Computed values

GeAsSe [Pnna], Ru in an interstitial position (Ru_i), in the growth that favours it most, with chemical potentials relative to the elements of -1.15 eV for Ru by r2SCAN+rVV10 with HSE06 band edges (remark: a lower state may be missing; not checked against measurements) => E_form at the VBM (q = +3) 1.68 eV, E_form at the VBM (q = +2) 1.54 eV, E_form at the VBM (q = +1) 2.13 eV, E_form at the VBM (q = 0) 3.05 eV, E_form at the VBM (q = -1) 4.54 eV, E_form at the VBM (q = -3) 8.81 eV
amorphous ZrO2 network, reaction Zr-O + H2O → Zr-OH + H-O of one molecule with one Zr-O bond, at one 1.99 Å bond picked for a low transition state, with the attacked Zr bonded to 6 O, and the leaving O to 2 Zr at an angle of 119° to the bond by r2SCAN on r2SCAN+rVV10 geometries (remark: barely checked against measurements; a learned potential made the glass; other bonds change too; probably about 0.2 eV too low, to judge by coupled cluster on molecules; the search is unsure in glasses with a metal; the attacked bond doesn't fully break) => energy of the transition state with respect to the separated reactants (free molecule and glass) -0.08 eV, reaction barrier measured from the molecule's most stable state beside the bond 0.15 eV
amorphous In2O3, O atom (neighbours In at 2.06 Å (which has 6 O), In at 2.09 Å (5 O), In at 2.09 Å (5 O); 2.43 Å from the defect) at an O vacancy holding two H (charge 0; as two H on metals; the missing O was bonded to 4 In; nearest metals In at 1.8 Å, In at 2.4 Å, In at 2.5 Å, In at 3.1 Å and In at 3.7 Å) by HSE06 on r2SCAN geometries (remark: such values missed their lab check; a learned potential made the glass; the sign means little, as η is near 1) => ¹⁷O quadrupole coupling C_Q (eQV_zz/h) 3.55 MHz, EFG asymmetry parameter η 0.88
Al [Fm-3m], F_Al–H_i pair (with F off-center), 108-site supercell by r²SCAN => F–H separation in the most stable configuration found 2.56 Å
gas-phase complex formed by MoOCl4 and Si(OOH)(OSiH3)3 before they react to give MoO(OOSi(OSiH3)3)Cl3 with loss of HCl, singlet; second reactant: a molecular model of a hydroperoxide; surface modeled: silica by r2SCAN-D4//ωB97X-D3(BJ) (remark: not checked against measurements) => enthalpy minus the summed enthalpies of the isolated reactants, all at 298 K -54.1 kJ mol⁻¹
non-crystalline In-Ga oxide of metal composition In:Ga = 3:1, O atom (neighbours In at 2.09 Å (which has 5 O), In at 2.11 Å (6 O), In at 2.20 Å (6 O); 2.98 Å from the defect) at an O vacancy holding one H (charge -1; as H on metal; the missing O was bonded to 3 In and 1 Ga; nearest metals In at 2.1 Å, Ga at 2.2 Å, In at 2.5 Å, In at 2.7 Å and In at 3.7 Å) by r2SCAN ΔSCF (remark: not checked against measurements; a learned potential made the glass; it may ionize in a larger cell; metals trap two of the electrons, and in HSE06 such forms are almost never as stable as charge +1; without the cell's charged background, about 0.2 eV higher per unit of positive charge) => core-electron binding energy shift ΔCEBE of O 1s from the O mean in the defect-free film -0.87 eV
Al3Ta [I4/mmm], D022 structure, in tension along [001], other stresses relaxed by r²SCAN (remark: past the first instability in r2SCAN) => stored elastic energy at 17.5% elongation 313.6 meV per atom, stored elastic energy at 20% elongation 388.6 meV per atom, stored elastic energy at 22.5% elongation 465.7 meV per atom, stored elastic energy at 25% elongation 543.7 meV per atom, stored elastic energy at 27.5% elongation 621.5 meV per atom, stored elastic energy at 30% elongation 698.0 meV per atom
β-Si3N4(0001) with 6.0 OH and 6.0 NH per nm², reaction Ru(tmm)(CO)3 → Ru(tmm)(CO)2* + CO (Ru(tmm)(CO)3 = tricarbonyl(trimethylenemethane)ruthenium) at a full inhibitor layer of (dimethylamino)trimethylsilane (bound by SiMe3(NMe2) + H* → SiC3H9* + C2H7N; 2.0 per nm²), less one molecule per cell,, 1.50 nm² cell, gas at 10 Pa by transition-state theory on optB88-vdW//r2SCAN+rVV10 (remark: not checked against measurements; the slab has a lower form; with estimated vibrations) => Arrhenius activation energy for product desorption into the gas phase at 250 °C 0.18 eV, 250 °C desorption rate constant of the gaseous product, as log10(k/s⁻¹) 11.8
the aqueous cleavage of the Si-O bond of SiF3-OGe(OH)3 (a cluster model of SiGe's oxide) by HF2⁻, 3 further explicit waters, etchant at 1 mol/L, an alternative to the lowest path found, associative path by PBE0-D3(BJ)/SMD//B3LYP-D4 (remark: this method missed its lab check; rough, as a constrained structure stands in for a saddle) => free energy of activation ΔG_act (25 °C, max. rise from reactants or any prior minimum) 32.6 kJ mol⁻¹
bond scission in a free Te(CF3)2 molecule to form Te(CF3) and CF3 by r2SCAN-D4//ωB97X-D3(BJ) (remark: not checked against measurements) => bond cleavage energy at 0 K 2.04 eV
the gas-phase dissociation Mo(CO)(PF3) → Mo(CO) + PF3 by r2SCAN-D4//ωB97X-D3(BJ) (remark: not checked against measurements; a ground state's spin is unsure) => bond cleavage energy at 0 K 1.64 eV
polar Pca2₁ ZrO2 with cation-site fractions of 6.25% In and 6.25% Nb, stress-free, one quasi-random Zr28In2Nb2O64 cell by LDA (remark: not checked against measurements) => arithmetic mean of the Voigt and Reuss bulk moduli 217 GPa, shear modulus G (VRH) 106 GPa
S-site B in free-standing 2H-MoS2 single layer by HSE06 => q at E_F = E_VBM + E_g/2 -1 e, highest stable charge state 0.00 e, lower limit of the stable charge-state range -1 e
(0001) face of bare ruthenium, ordered monolayer of the thiol C11H25NS (R-SH → RS* + ½ H2, R = 11-aminoundecyl), 3.97 molecules per nm², 1 per cell by rev-vdW-DF2 (remark: not checked against measurements) => reaction energy per molecule relative to the uncoated surface and gas-phase molecules (negative = favorable) -3.14 eV, area-normalized reaction energy with respect to the uncoated substrate and the vapor (negative values favorable) -12.5 eV/nm², work function of the bare surface 5.34 eV
gas-phase reaction TaCl4 → TaCl3 + Cl by rev-vdW-DF2//PBE0-D3(BJ) (remark: a ground state's spin is unsure) => reaction enthalpy at 298 K 429.4 kJ mol⁻¹
α-SnO, Cu in an interstitial position (Cu_i) by DD-RSH-CAM + a hydrogenic model with r2SCAN's band mass (remark: an unsure finite-size correction; a lower state may be missing; less sure for a partly filled d or f shell; the host's gap may be too wide; this method missed its lab check) => trap level E_t − E_v (+1/0) 0.49 eV, trap depth E_c − E_t (+1/0) 0.01 eV